First-principles data

harmonic transition-state theory on optB88-vdW//rev-vdW-DF2 gives the surface reaction Ta(CH₃O)(NH₂)(ads) + H(ads) → Ta(NH₂)(ads) + CH₃OH(ads) on N-terminated ε-TaN(101̄1) (remark: the same calculation in rev-vdW-DF2 missed its lab check on barriers; the saddle is only one stage's, and another may be higher; DFT didn't follow the whole path) a base-10 logarithm of the per-site forward rate constant in s⁻¹ at 200 °C and unit coverages of -19.9, a base-10 logarithm of the per-site forward rate constant in s⁻¹ at 300 °C and unit coverages of -14.1, a base-10 logarithm of the per-site forward rate constant in s⁻¹ at 400 °C and unit coverages of -10.1 and a log₁₀(k_−1/s⁻¹), reverse step, per site with θ = 1 for each reacting adsorbate, T = 300 °C of 4.7.

RPBE//r2SCAN+rVV10 predicts that the reaction Sr(PEt3)* + 2 F* → Sr vacancy + SrF2(PEt3)(g) at a top Sr atom (originally bonded to 7 F) on SrF₂(111) slab (surface area of 1.29 nm² per cell) (remark: not checked against measurements) has an E_des of the etch product of 4.36 eV.

r²SCAN predicts that a Zn atom (bonded to 4 O; 3.34 Å from the defect) at an O vacancy (charge 0; the missing O was bonded to 1 In and 2 Ga; nearest metals Ga at 1.1 Å, Ga at 1.7 Å, In at 2.6 Å, In at 3.0 Å and Zn at 3.3 Å) in amorphous In-Ga-Zn oxide (In:Ga:Zn = 2:1:1) (remark: such values missed their lab check; a learned potential made the glass) has a nuclear quadrupole coupling constant C_Q of ⁶⁷Zn of -17.9 MHz and a η (EFG) of 0.85.

r2SCAN on HSE06 geometries predicts that B on C's site next to Ge on Si's site in 4H-SiC (P63mc) (4H polytype, charge +1, spin 1, on the hexagonal site of Si and the quasi-cubic site of C, about C1 symmetry, nucleus: Si with 3 C at 1.87 to 1.88 Å and 1 B at 2.00 Å, 2.0 Å from the atom with the most spin) (remark: the ground state is unsure) has a N↑ − N↓ in the atom's Voronoi cell of 0.061 electrons.

B3LYP-D4/C-PCM with no outer waters gives [Ti(NO₃)(H₂O)₅]2+ in water (pentagonal bipyramidal, doublet, ligand bound by 2 O; ligand, in any protonation state: nitrate) a Ti–O(ligand) distance of 2.175 Å, a shortest Ti–OH2 bond length of 2.070 Å and a length of the longest titanium–water bond of 2.123 Å.

r²SCAN predicts that an extra W atom in amorphous Si2N2O (charge 0, mean over cells' lowest sites) (remark: this method missed its lab check; a learned potential made the glass; the guest binds to a flaw of the glass in some cells) has a d_min(W–X), X = any neighbouring atom of 1.97 Å.

G₀W₀@r2SCAN + r2SCAN relaxation energies gives platinum in an interstitial position in ordered Hf₀.₅Zr₀.₅O₂ (P1̄) (chemically ordered alloy) (remark: a lower state may be missing; spin-orbit coupling matters here, and is left out; less sure for a partly filled d or f shell; an unsure finite-size correction; the host's gap may be too narrow; not converged with the cell's size; not checked against measurements) a (4+/2+) thermodynamic transition level above the valence band edge of 0.68 eV.

HSE06 predicts that Ca on Al's site next to Mg on Al's site in wurtzite AlN (P63mc) (charge 0, spin 1, about Cs symmetry, nucleus: Al with 4 N at 1.83 to 1.92 Å, 1.92 Å from the atom with the most spin, mean of 2 alike) (remark: the ground state is unsure; the isotropic part lacks core polarization) has a ²⁷Al Fermi contact coupling A_iso of -13.4 MHz and an axial part b of the aluminum-27 hyperfine interaction (A∥ = A_iso + 2b) of 0.41 MHz.

LAK on r2SCAN geometries gives an H atom (neighbours In at 1.72 Å (which has 4 O), In at 2.18 Å (4 O); nearest O at 2.11 and 2.61 Å) at an O vacancy with one H 2.4 Å away (charge 0; as H on metal; the missing O was bonded to 3 In and 1 Ga; the metals nearest to the vacant site are Ga at 1.6 Å, In at 2.3 Å, In at 2.5 Å, In at 3.6 Å and Ga at 3.8 Å) in a-InGaZnO (In:Ga:Zn = 3:1:1) (remark: not checked against measurements; a learned potential made the glass; it may ionize in a larger cell; this form is never the stable one in HSE06) an A_iso(¹H) of 88.7 MHz, a ¹H hyperfine interaction along the principal axis of weakest coupling of 86.5 MHz, a principal value of A(¹H) with the second-largest magnitude of 87.3 MHz and a ¹H A-tensor principal value (largest by absolute value) of 92.3 MHz.

rev-vdW-DF2 gives the reaction Cu(acac)2(g) → Cu(s) + 15/8 CH3CCH(g) + 2 CH2CO(g) + 3/8 CO2(g) + 5/4 H2O(g) (acac: acetylacetonate) (remark: this method missed its lab check, putting depositions too far uphill) a reaction energy (electronic) of 5.67 eV, a ΔG_rxn (200 °C, each gas at 1 bar) of 1.66 eV, a ΔG_rxn (300 °C, each gas at 1 bar) of 0.92 eV and a ΔG_rxn (400 °C, each gas at 1 bar) of 0.18 eV.

r²SCAN gives a Ga atom (neighbours O at 1.82, 1.84, 1.88 and 2.00 Å; nearest metal Ga at 3.01 Å; 4.82 Å from the defect) at an O vacancy (charge +1; the missing O was bonded to 1 In and 2 Ga; nearest metals Ga at 1.8 Å, In at 2.0 Å, Ga at 2.2 Å, Zn at 3.0 Å and In at 3.2 Å) in a-InGaZnO (In:Ga:Zn = 2:3:1) (remark: not checked against measurements; a learned potential made the glass; this method's Ga and In couplings were 30 to 70% too small in two measured radicals; the isotropic part lacks core polarization; this form is never the stable one in HSE06) an isotropic hyperfine parameter for ⁶⁹Ga of 56.3 MHz, a gallium-69 principal hyperfine value of least magnitude of 53.8 MHz, an intermediate-magnitude principal value of the ⁶⁹Ga hyperfine tensor of 54.1 MHz and a principal ⁶⁹Ga hyperfine coupling constant of largest magnitude of 61.0 MHz.

binary-encounter-Bethe (BEB) theory on G0W0 levels//ωB97X-D3(BJ) gives gaseous BCl(NH2) (name: amidochloroboron) (remark: this method missed its lab check) a total electron ionization (EI) cross-section maximum of 8.09 Å².

r2SCAN-D4//ωB97X-D3(BJ) gives the gas-phase protolysis Rh(EtCp)(chd) + HI → Rh(chd)I + EtCpH (EtCpH: 1-ethylcyclopentadiene, chd: 1,3-cyclohexadiene) (remark: the same calculation in ωB97M-V missed its lab check on activation energies; the saddle lies below the separated products) a H(TS) − H(separated reactants) at 298 K on the singlet (S = 0) surface of 26.5 kJ mol⁻¹.

HSE06 on r2SCAN+rVV10 geometries gives polar orthorhombic (Pca21) Hf₀.₅Zr₀.₅O₂ with Sn on 6.25% of the cation sites ((001) film with εxx = εyy = 0% in the film plane, one Hf₁₅Zr₁₅Sn₂O₆₄ SQS supercell, homogeneous reversal via space group Pbcm, O atoms traversing the cation planes) (remark: not checked against measurements) a polarization switching barrier of 182.8 meV per formula unit.

RPBE//rev-vdW-DF2 gives NiCp(NO) adsorbed on Si-terminated NiSi2(111) precovered with 15.6 Ni per nm² (in-plane cell area 1.15 nm²) (remark: the same calculation in rev-vdW-DF2 missed its lab check on clean surfaces) an adsorption energy (negative values indicate binding) of -0.86 eV.

r²SCAN predicts that the silicon–hafnium complex (Si_Al–Hf_Al) in sapphire (Al₂O₃) (charge state 0, C3 symmetry) has an average distance between the defect Si atom and 3 neighboring O atoms of 1.720 Å and a net spin magnetic moment of 0 μB.

r²SCAN gives an O atom (bonded to 3 In and 1 Ga; 3.25 Å from the defect) at an O vacancy (charge 0; the missing O was bonded to 2 In and 2 Ga; nearest metals Ga at 1.3 Å, In at 1.9 Å, In at 2.2 Å, Ga at 2.6 Å and Ga at 3.6 Å) in amorphous In-Ga-O with In:Ga = 1:1 (remark: not checked against measurements; a learned potential made the glass; with the core hole its sign may differ) an initial-state O 1s binding energy relative to the average for oxygen in the defect-free film of -0.08 eV and a defect-induced initial-state shift in the O 1s binding energy of the same atom of 0.04 eV.

r2SCAN on r2SCAN+rVV10 geometries gives Te-doped 2H-MoS₂ (P63/mmc) with 1% of S sites substituted (3.7×10²⁰ cm⁻³) (layered bulk crystal, periodic neutral dopants, pristine r2SCAN+rVV10 cell, no SOC) (remark: not checked against measurements) an undoped-host energy of the K conduction-band valley measured from the conduction band minimum of 0.064 eV and a doping-induced change in the separation of the K conduction valley from the CB minimum of 0.023 eV.

r²SCAN predicts that an O atom (bonded to 1 In and 2 Ga; 2.35 Å from the defect) at an O vacancy holding two H (charge 0; as two H on metals; the missing O was bonded to 1 In and 2 Ga; nearest metals Ga at 2.0 Å, Ga at 2.2 Å, In at 2.3 Å, Ga at 2.8 Å and Ga at 3.5 Å) in amorphous In-Ga oxide (In:Ga = 1:2) (remark: not checked against measurements; a learned potential made the glass; with the core hole its sign may differ) has an initial-state O 1s binding energy relative to the average for oxygen in the defect-free film of -0.50 eV and a defect-induced initial-state shift in the O 1s binding energy of the same atom of 0.05 eV.

RPBE//rev-vdW-DF2 gives the reaction COH* → OH* + C* on Ir(100) (remark: not checked against measurements) a reaction energy at infinite separation of the adsorbed species of -0.04 eV.

r2SCAN+rVV10 predicts that the etch step *InCl + Cl2(g) → *InCl-Cl + Cl (on 1 P), where Cl is shared with In (Cl2 splitting its Cl-Cl bond; once the site has reacted with 1 Cl2) on clean InP(110) surface (surface area of 1.47 nm² per cell) (remark: the saddle covers only a later part of the step) has an In-Cl separation at the saddle point (bond formed in the reaction) of 2.87 Å, a Cl-Cl distance at the transition state, a bond that the reaction breaks of 3.31 Å and a lower bound on the imaginary frequency of the transition state of 45 cm^-1.

rev-vdW-DF2 gives the band of the antisymmetric deformation of CH3 bonded to Al (2 modes per cell) at the reacting site before the step O-AlMe(OiPr)* + H2O → O-Al(OH)(OiPr)* + CH4 (earlier: AlMe2(OiPr) monomer binds at O-H and loses Me as CH4) on amorphous InGaZnO4 with 6.9 OH per nm² (1.2 nm² cell) (remark: such values missed their lab check in r2SCAN+rVV10; one small patch, and a learned potential made the glass) an intensity-weighted harmonic frequency ΣI_iω_i/ΣI_i of 1401 cm^-1.

HSE06-D3(BJ)//r2SCAN+rVV10 gives the etch step (*Ge)2(*GeH)Ge(OH) + H2O(g) → (*Ge)2Ge(OH)2 + *GeH2 (H2O breaking the Ge-Ge dimer bond) on Ge(100)-(2×1), with one H on each dimer atom (1.28 nm² cell) (remark: r2SCAN+rVV10 missed its lab check on barriers) an Ea (from the adsorbed state) of 1.30 eV, a relative TS energy (separated reactants = 0) of 0.84 eV and a ΔE‡_rev of 0.99 eV.

r2SCAN + T-matrix and Boltzmann transport predicts that a cadmium-for-indium substitution in bixbyite In₂O₃ (1 × 10²⁰ cm⁻³ defects in the -1 charge state on C2 indium sites, excluding phonon scattering by free carriers) (remark: this method missed its lab check on dopants that give free carriers; the defect's scattering is probably a little low) has a relative decrease in lattice thermal conductivity κL at 300 K of 3.8 % and an added lattice thermal resistivity Δ(1/κL) at 300 K of 3.0 m K/kW.